At the r2SCAN on r2SCAN+rVV10 geometries level, a free-standing (101) film of 6 cation layers cut from tetragonal (P42/nmc) ZrO2 (indexed on a 3.6 × 3.6 × 5.2 Å cell, with 2 H2O taken up on each face, doped with 2 Y for Zr and 1 O vacancy per 45 Å² cell, dopants in the second cation layer) (remark: not checked against measurements; includes a lasting rearrangement of the host) shows an energy of solution of cubic bixbyite Y2O3 with formation of monoclinic ZrO2 of -0.245 eV per Y.